{"compound": "InGa3P3As", "space_group": "R3m, rhombohedral", "method": "PET-OMat-S (machine-learned potential)", "remark": "without LO-TO splitting", "highest optical phonon frequency at Γ [cm-1]": 350}